Calculated properties

1. B2NP [#160]: PET-OMAD-S (machine-learned potential) average volume per atom 8.7 Å3/atom
2. Ge2N2O [Cmc21], (110) surface, 9.8 Å film: HSE06@PBE calculated energy gap 3.34 eV